We ran r²SCAN+rVV10 on SiMe3(NMe2) adsorbed on bare WC(0001), ending in W (not dissociated, surface concentration 1.14E14 cm-2) (remark: at best metastable, as a reacted form is lower in r2SCAN+rVV10) and found that its shortest bond from adsorbate N to surface W is 2.45 Å, its largest change in Si-N bond length on adsorption is 0.087 Å, its largest change in C-N bond length on adsorption is 0.032 Å and its largest change in C-H bond length on adsorption is 0.017 Å.